Computed values

## aminated (001)-oriented monoclinic HfO2 with surface densities of 3.8 nm⁻² for bridging NH2 and 3.8 nm⁻² for bridging OH, surface Hf atom (bonded to 6 O, and to O of the adsorbate; 1.6 Å below the adsorbate-free surface's top heavy atom) beside reacted H2O (split into OH (on Hf) and H (on N)), coverage 0.95 per nm²
r2SCAN on r2SCAN+rVV10 geometries results
remark: the surface is metastable, as it has a lower form; other products may be lower
atoms-in-molecules (AIM) charge on Hf in the ground state: 2.65 e
q_Bader(Hf) with the core hole (hole charge included): 2.79 e